DFT results

- graphene-supported Ni_2 cluster, unreacted on the surface: r2SCAN+rVV10 (remark: this method missed its lab check) energy of the heaped or upright form less the flat-lying form -0.31 eV
- 2-atom Mo cluster on bare Si0.5Ge0.5(100), with buckled dimers (p(2×2)), unreacted on the surface: HSE06+D3(BJ)//r2SCAN+rVV10 (remark: the same calculation in r2SCAN+rVV10 missed its lab check; an atom lies within the surface; may include a change of the surface itself; rests on an intact structure that is metastable against reacting with the surface; the program warned about an electronic state) energy of the heaped or upright form less the flat-lying form 0.86 eV
- Fe_5/TiN(111)-Ti (clean surface, Ti-terminated), unreacted on the surface: RPBE (remark: the same calculation in r2SCAN+rVV10 missed its lab check; the slab's magnetism may be an artefact; its magnetic state differs between methods) energy of the heaped or upright form less the flat-lying form 1.03 eV
- a 5-atom Sb cluster on α-cristobalite SiO2(101) with 4.9 F per nm², unreacted with the surface: rev-vdW-DF2 (remark: the same calculation in r2SCAN+rVV10 missed its lab check; the flat form isn't level) energy of the heaped or upright form less the flat-lying form -0.96 eV
- a 6-atom Zn cluster on Si(111), with one H on each top Si atom, unreacted with the surface: HSE06+D3(BJ)//r2SCAN+rVV10 (remark: the same calculation in r2SCAN+rVV10 missed its lab check; a larger cell may hold a lower, longer shape; rests on an intact structure that is metastable against reacting with the surface) energy of the heaped or upright form less the flat-lying form 0.09 eV
- Ta_3 cluster supported on a WSe₂ monolayer, unreacted on the surface: rev-vdW-DF2 (remark: the same calculation in r2SCAN+rVV10 missed its lab check) energy of the heaped or upright form less the flat-lying form 0.72 eV
- Nb_4 cluster adsorbed on Ru(0001), unreacted on the surface: RPBE (remark: the same calculation in r2SCAN+rVV10 missed its lab check) energy of the heaped or upright form less the flat-lying form 1.55 eV
- W_2/1T-PtSe₂ (monolayer), unreacted on the surface: HSE06+D3(BJ)//r2SCAN+rVV10 (remark: the same calculation in r2SCAN+rVV10 missed its lab check; rests on an intact structure that is metastable against reacting with the surface; the flat form isn't level) energy of the heaped or upright form less the flat-lying form 0.79 eV